First-principles data

DFT (r2SCAN) run on tetragonal Ni7Sn2SiP2 in I4/mmm finished: ωp = 4.10 eV, rms Fermi velocity ⟨v_F²⟩^(1/2) = 5.44 ×10⁵ m/s, ρ·λ = 17.1 ×10⁻¹⁶ Ω m², lowest Drude plasma frequency = 1.78 eV, maximum plasma frequency = 4.87 eV, resistivity × MFP along the best axis = 12.3 ×10⁻¹⁶ Ω m²
r2SCAN+rVV10 run on monoclinic Ba2AlSiP in P21/m finished: single-crystal elastic constant C11 = 44.8 GPa, single-crystal elastic constant C12 = 15.3 GPa, single-crystal elastic constant C13 = 24.2 GPa, single-crystal elastic constant C22 = 90.3 GPa, single-crystal elastic constant C23 = 18.5 GPa, single-crystal elastic constant C33 = 54.7 GPa
DFT (r2SCAN) run on orthorhombic Ba3Au2Al2 in Immm finished: shear modulus = 9.2 GPa, Young's modulus E = 25.5 GPa, transverse contraction ratio = 0.38, mass density = 6.28 g/cm3, bulk modulus (K) = 35.3 GPa, universal anisotropy = 1.7
DFT (r2SCAN) run on rhombohedral Ba3SeO6 in R-3 finished: incompressibility = 106 GPa